{"compound": "amorphous InGaZnO4 of low density (5.24 g/cm³)", "system": "interstitial H (charge 0; as H on metal; nearest metals Zn at 1.8 Å, In at 2.4 Å, Zn at 2.6 Å, In at 2.7 Å and Zn at 2.8 Å)", "method": "DFT-r2SCAN", "remark": "not checked against measurements; a learned potential made the glass; the structure isn't a minimum in HSE06; this form is never the stable one in HSE06", "standard deviation of the full EPR spectrum due to In, Ga and H hyperfine splittings [mT]": 18.5, "standard deviation of the full EPR spectrum due to In, Ga and H hyperfine splittings excluding the largest-contributing nucleus [mT]": 11.2, "spin PR (fraction of the ~170-atom supercell)": 0.037}